{"compound": "InAs", "space_group": "P3m1, trigonal", "method": "PBEsol", "theoretical energy gap between occupied and unoccupied states [eV]": 0.000}
{"compound": "Bi2O2Se (101) surface", "space_group": "I4/mmm, tetragonal", "system": "t_film = 11.2 Å", "method": "PBE", "ionisation energy [eV]": 4.55, "experimental value": "Bi2O2Se (I4/mmm): ionisation energy = 5.1 eV (n-type, valence band level)"}
{"compound": "HfTa4NbN6", "space_group": "Cm, monoclinic", "method": "SevenNet-0 (machine-learned potential)", "remark": "doubtful: the cell and its end members may not have kept one structure", "mixing energy relative to HfNb5N6 and HfTa5N6 in the C2/m structure [meV per atom]": -4.640}
{"compound": "CoNi2Si6", "space_group": "Immm", "system": "(001) surface, 5.7 Å film", "method": "PBE", "E_surf [J/m2]": 1.44}
{"compound": "CsKPO3F", "space_group": "Pnma, orthorhombic", "method": "SevenNet-0 (machine-learned potential)", "incompressibility [GPa]": 21}
{"compound": "WSSe", "space_group": "R3m, rhombohedral", "system": "two-dimensional (2D) nanosheet, 4-layer slab", "method": "PET-OMat-S+D3(BJ) (machine-learned potential)", "energy of cleavage [J/m2]": 0.55}
{"compound": "WMoSi4 (100) surface", "space_group": "C2/m, monoclinic", "system": "t_film = 11.8 Å", "method": "WC", "vacuum work function [eV]": 4.51}
{"compound": "TaVO5", "space_group": "Pnma, orthorhombic", "system": "point defect Vac(V) (q = 0), supercell of 28 atoms", "method": "r2SCAN", "remark": "doubtful: the cell, or its vacuum, may be too small for this result", "mean outward relaxation of the nearest neighbours around the defect [Å]": 0.017, "max. displacement of host atoms [Å]": 1.289}
{"compound": "In3Al2NAs4 (010) surface", "space_group": "R3m, rhombohedral", "system": "t_film = 8.1 Å", "method": "PBEsol", "⟨dNN⟩ [Å]": 2.381, "separation of the film's two opposite outermost atomic planes [Å]": 7.208, "shortest interatomic distance [Å]": 2.088}
{"compound": "TaMnFe4", "space_group": "P63mc, hexagonal", "method": "PBEsol", "E_f [eV per atom]": -0.12}
{"compound": "tolbachite (CuCl2)", "space_group": "C2/m", "system": "sheet, 3 layers", "method": "LDA", "highest spin moment of any atom [μ_B]": 0.354}
{"compound": "Ba2Pd7Hg3O14", "space_group": "C2/m, monoclinic", "system": "point defect Sn(Pd) (site 4 of 4), on 1 of 7 sublattice sites", "method": "WC", "N(E) within ~0.4 eV of EF [states/eV per atom]": 0.224}